Simulation summary

Crystal & System & Functional & Remark & Result \\
\hline
reaction MoCp2Cl2* → MoCpCl2* + (Cp)* on Mo(110) precovered with 6.8 Cl per nm² & A = 1.75 nm² & RPBE//rev-vdW-DF2 & an adsorbed state may be short-lived; the path may rise further; only an estimate, as no saddle converged; the reactant is unbound in this method, so this means little & activation energy from the adsorbed reactant 1.77 eV \\
CO–O bond-breaking step CO2* → CO* + O* on Al-terminated D023-ZrAl3(110) & - & optB88-vdW//rev-vdW-DF2 & the same calculation in rev-vdW-DF2 missed its lab check & activation energy from the adsorbed reactant 0.14 eV; energy of the activated complex relative to the reactant in the gas phase -0.93 eV \\
reaction Al(Cp)* → Al* + (Cp)* on Al-terminated Ni2Al3(10-11) & - & rev-vdW-DF2 & this method missed its lab check & activation energy from the adsorbed reactant 0.24 eV; energy of the activated complex relative to the reactant in the gas phase -1.45 eV \\
the reaction Ni(acac)2* → Ni(acac)* + acac* on Ni/Si-terminated NiSi(111) precovered with 2.6 Si per nm² & 1.54 nm² cell, acac: acetylacetonate & RPBE//rev-vdW-DF2 & DFT didn't follow the whole path; the reactant is unbound in this method, so this means little; the top lies below the separated reactants or products & activation energy from the adsorbed reactant -0.09 eV \\
CH2CH(O)CCH(a) → CHCCH(CH)O(a) + H(a) on the Rh(100) facet & - & r2SCAN+rVV10//rev-vdW-DF2 & the same calculation in rev-vdW-DF2 missed its lab check & activation energy from the adsorbed reactant 0.46 eV \\
reaction Ir(MeCp)(chd)* → Ir(cyclo[C(CH2)CHCHCHCH])(chd)* + H* on Ir(111) precovered with 5.6 CO per nm² & 1.61 nm² cell, chd: 1,3-cyclohexadiene & r2SCAN+rVV10//rev-vdW-DF2 & the same calculation in rev-vdW-DF2 missed its lab check on clean surfaces' barriers; includes a transfer of charge that depends on the cell, and is probably overstated & activation energy from the adsorbed reactant 0.48 eV \\
elementary step HCHO* → CH2* + O* on O-covered Ru(0001) with 11.8 preadsorbed O atoms per nm² & A = 1.02 nm² & optB88-vdW//rev-vdW-DF2 & the same calculation in rev-vdW-DF2 missed its lab check on clean surfaces' barriers; the barrier may be too high, as the path starts above the reactants' lowest state; the layer rearranges into a higher form than its reference, and a lower one may exist & activation energy from the adsorbed reactant 1.30 eV; transition-state energy relative to the separately adsorbed products 1.19 eV; energy of the activated complex relative to the reactant in the gas phase 0.83 eV; change in apparent activation energy relative to the clean surface, both measured from the gas phase 1.38 eV \\
reaction Hf(N(CH3)2)3(NH3)(Cp)* → Hf(N(CH3)2)3(NH2)(Cp)* + H* on Hf/N-terminated HfN(100) & - & optB88-vdW//rev-vdW-DF2 & the same calculation in rev-vdW-DF2 missed its lab check; a much lower path may exist & activation energy from the adsorbed reactant 1.67 eV \\
cyclo[C(CH2CH3)CH2CH2CH2CH]* + * → cyclo[C(CH2CH3)CH2CH2CHCH]* + H* on RuAl(110) (Al/Ru-terminated) & - & optB88-vdW//rev-vdW-DF2 & the same calculation in rev-vdW-DF2 missed its lab check & activation energy from the adsorbed reactant 0.42 eV; energy of the activated complex relative to the reactant in the gas phase -0.97 eV \\
surface reaction Al(dmap)Cl2* -> AlCl2* + dmap* over the Al-terminated (100) surface of NiAl & dmap: 1-dimethylamino-2-propoxide & RPBE//rev-vdW-DF2 & only an estimate, as no saddle converged; further bonds break past the saddle & activation energy from the adsorbed reactant 1.18 eV; energy of the activated complex relative to the reactant in the gas phase 0.16 eV \\
surface step Si3H8* → SiH3SiH2* + SiH3* on Si-terminated tetragonal MoSi2(112) with a preadsorbed (CH3)3CN coverage of 2.4 nm⁻² & A = 1.65 nm² & rev-vdW-DF2 & this method missed its lab check on clean surfaces' barriers; the barrier may be too high, as the path starts above the reactants' lowest state; the layer rearranges into a higher form than its reference, and a lower one may exist; only an estimate, as no saddle converged & activation energy from the adsorbed reactant 1.55 eV; transition-state energy relative to the separately adsorbed products 2.17 eV; energy of the activated complex relative to the reactant in the gas phase 1.14 eV \\
Ti(C6H6)* dissociation to Ti* + C6H6* over Si/Ti-terminated Ti5Si3(0001) & - & r2SCAN+rVV10//rev-vdW-DF2 & the same calculation in rev-vdW-DF2 missed its lab check; run without spin, with rev-vdW-DF2's change with spin added; the program warned about an electronic state & activation energy from the adsorbed reactant 1.08 eV \\
the reaction Al(iPr-amd)Cl2* → Al(iPr-amd)Cl* + Cl* on Al/Cu-terminated θ-CuAl2(101) & iPr-amd: N,N'-diisopropylacetamidinate & r2SCAN+rVV10//rev-vdW-DF2 & the same calculation in rev-vdW-DF2 missed its lab check & activation energy from the adsorbed reactant 0.07 eV; energy of the activated complex relative to the reactant in the gas phase -1.29 eV \\
the reaction Al(CH3)3* → Al(CH3)2* + CH3* on Al/Sc-terminated Al3Sc(111) precovered with 2.5 acac per nm² & 2.03 nm² cell, acac: acetylacetonate & r2SCAN+rVV10//rev-vdW-DF2 & the same calculation in rev-vdW-DF2 missed its lab check on clean surfaces' barriers; the layer rearranges into a higher form than its reference, and a lower one may exist & activation energy from the adsorbed reactant 0.59 eV; transition-state energy relative to the separately adsorbed products 1.10 eV; energy of the activated complex relative to the reactant in the gas phase -0.31 eV \\
surface reaction MoBr4_ad → MoBr3_ad + Br_ad on Si-terminated Mo3Si(110) in the presence of 14.8 coadsorbed H per nm² & A = 1.35 nm² & RPBE//rev-vdW-DF2 & the layer rearranges into a higher form than its reference, and a lower one may exist; an adsorbed state may be short-lived & activation energy from the adsorbed reactant 0.44 eV \\
dissociation of SiH2I2* into SiHI2* and H* on the Si-terminated C54 TiSi2(111) surface precovered with 10.3 Cl atoms/nm² & A = 1.36 nm² & optB88-vdW//rev-vdW-DF2 & the same calculation in rev-vdW-DF2 missed its lab check on clean surfaces' barriers; the surface itself rearranges; the layer rearranges into a lower form than its reference; the layer has a lower arrangement that the search missed; counts from the reactant's rearranged layer; may include a further rebuilding of the surface; the barrier may be too low, as DFT didn't follow the whole path & activation energy from the adsorbed reactant 1.70 eV \\
adsorbed CHCHCHCHC splitting into adsorbed CHCHCHC and CH on the η2-CuAl(001) slab (Al/Cu-terminated, axes b < c < a) & - & rev-vdW-DF2 & this method missed its lab check & activation energy from the adsorbed reactant 1.50 eV \\
the reaction SiH3CH3* → SiH2CH3* + H* on Si-terminated IrSi(011) (axes b < a < c) precovered with 2.5 CH2CHCH2 per nm² & 1.57 nm² cell & rev-vdW-DF2 & this method missed its lab check on clean surfaces' barriers & activation energy from the adsorbed reactant 0.23 eV; transition-state energy relative to the separately adsorbed products 2.21 eV \\
the reaction SiH2I2* → SiHI2* + H* on Ni-terminated δ-Ni2Si(100) (axes b < a < c) precovered with 5.7 I per nm² & 1.05 nm² cell & r2SCAN+rVV10//rev-vdW-DF2 & the same calculation in rev-vdW-DF2 missed its lab check on clean surfaces' barriers; an adsorbed state may be short-lived & activation energy from the adsorbed reactant 0.22 eV \\
WSi2(112) surface reaction WOF4* → WOF3* + F* (tetragonal structure, Si-terminated slab, 14.5 at./nm² of preadsorbed F) & A = 1.24 nm² & optB88-vdW//rev-vdW-DF2 & the same calculation in rev-vdW-DF2 missed its lab check on clean surfaces' barriers; the surface itself rearranges; the layer has a lower arrangement that the search missed; the layer rearranges into a higher form than its reference, and a lower one may exist; may include a further rebuilding of the surface & activation energy from the adsorbed reactant 1.98 eV \\